Simulation summary

| Compound | System | Functional | Remark | Result |
|---|---|---|---|---|
| gas-phase reaction Bi(OEt)3 + NH3 → Bi(NH2)(OEt)2 + EtOH | - | PBE0-D3(BJ) | - | magnitude of the transition state's imaginary frequency 868 cm-1; N-H distance in the transition state (breaking bond) 1.201 Å; Bi-O distance in the transition state (breaking bond) 2.391 Å; O-H distance in the transition state (forming bond) 1.291 Å; Bi-N distance in the transition state (forming bond) 2.268 Å |
| bare RuAl(110) | surface Ru atom (bonded to 6 Al and 4 Ru, and to 2 Si of the adsorbate; 0.1 Å above the adsorbate-free surface's top heavy atom) beside reacted Si2Cl6 (split into Cl3Si2 (on Ru) and 3 × Cl (on Al and Ru)), coverage 1.00 per nm² | PBEsol ΔSCF on r2SCAN+rVV10 geometries | its lab check passed, but had no case like this; other products may be lower | core-level Ru 3d5/2 binding-energy shift (relative to the substrate's own line) 0.61 eV |